First-principles data

PBEsol gives Ni3Ti (space group Pm-3m) (in the TiRh3 lattice) (remark: without LO-TO splitting) a top optical phonon of 158 cm-1.